First-principles data

c-In2O3, substitutional tellurium impurity at the oxygen site, charge +1, spin 1/2, about C1 symmetry, nucleus: In with 6 O at 2.13 to 2.22 Å, 5.51 Å from the atom with the most spin by DFT-HSE06 (remark: this charge is never the stable one; the isotropic part lacks core polarization) → ¹¹⁵In HFC tensor principal value closest to zero 47.0 MHz, indium-115 hyperfine tensor eigenvalue with the second-largest absolute value 47.2 MHz, ¹¹⁵In hyperfine A-tensor eigenvalue with the largest absolute value 51.9 MHz
cubic InP (F-43m), substitutional gallium impurity at the phosphorus site, charge 0, spin 1, about C3v symmetry, nucleus: In with 1 Ga at 2.54 Å and 3 P at 2.57 Å, 2.54 Å from the atom with the most spin by DFT-HSE06 (remark: the ground state is unsure; the isotropic part lacks core polarization) → ¹¹⁵In HFC tensor principal value closest to zero -123 MHz, indium-115 hyperfine tensor eigenvalue with the second-largest absolute value -123 MHz, ¹¹⁵In hyperfine A-tensor eigenvalue with the largest absolute value -129 MHz
monoclinic indium gallium zinc oxide (InGaZnO4) (P2/m), complex of a substitutional lithium impurity at the zinc site and a substitutional magnesium impurity at the zinc site, Ga and Zn ordered in rows, charge +1, spin 1, about Cs symmetry, nucleus: In with 6 O at 2.15 to 2.26 Å, 3.1 Å from the atom with the most spin, mean of 2 alike by DFT-HSE06 (remark: the isotropic part lacks core polarization) → ¹¹⁵In HFC tensor principal value closest to zero -13.6 MHz, indium-115 hyperfine tensor eigenvalue with the second-largest absolute value -14.0 MHz, ¹¹⁵In hyperfine A-tensor eigenvalue with the largest absolute value -14.9 MHz